| Crystal | Space group | Functional | Density [g/cm³] | Cohesive energy [eV/atom] |
|---|---|---|---|---|
| orthorhombic Cs$_{2}$AgVTe$_{4}$ | #70 | r2SCAN+rVV10 | 5.02 | 3.21 |